Q: What does AM05 give for MgVO3 (No. 63) (remark: doubtful)?
A: The mean electron mass is 1.99 electron masses.

Task: estimate the DFT-r2SCAN result for KAgTl2O2 (No. 8).
Answer: mean electron mass 0.38 electron masses

Q: What does DFT (LDA) give for BiSb3S4F4 (Pm)?
A: The mean electron mass is 0.46 electron masses.

Q: What does PBEsol+D3(BJ) give for ordered Na0.5Rb0.5BiTe2 (No. 5)?
A: The mean electron mass is 0.21 electron masses.

Task: estimate the r2SCAN+D4 result for Na3Ba2CaP2Bi (No. 38).
Answer: mean electron mass 0.41 electron masses

Task: estimate the DFT-PBEsol result for half-Heusler HfPtGe.
Answer: mean electron mass 0.99 electron masses

Q: What does r2SCAN+rVV10 give for SrLi2S2 (No. 164)?
A: The mean electron mass is 0.65 electron masses.

Task: estimate the TASK result for ordered In0.4Al0.6P0.2As0.8 (No. 119).
Answer: mean electron mass 0.18 electron masses

Task: estimate the DFT-PBEsol result for Na2PbSe2 (No. 164).
Answer: mean electron mass 0.27 electron masses

Task: estimate the DFT-PBEsol result for Rb2ZrClI3Br2 (Cm) (remark: doubtful).
Answer: mean electron mass 1.25 electron masses

Q: What does DFT-PBEsol give for SnGe2N4 (No. 74)?
A: The mean electron mass is 0.16 electron masses.

Task: estimate the HLE17 result for PbHg2TeSSe (No. 4).
Answer: mean electron mass 0.39 electron masses

Task: estimate the rev-vdW-DF2 result for ZnGeTe2 (P3m1) (remark: doubtful).
Answer: mean electron mass 0.21 electron masses

Q: What does vdW-DF3-opt1 give for Ba3Al2WO9 (No. 164) (remark: doubtful)?
A: The mean electron mass is 1.33 electron masses.

Q: What does DFT-HSE06 give for Cs5CuAs2 (No. 166)?
A: The mean electron mass is 0.22 electron masses.

Q: What does DFT-r2SCAN give for NaLi2P (No. 160)?
A: The mean electron mass is 0.23 electron masses.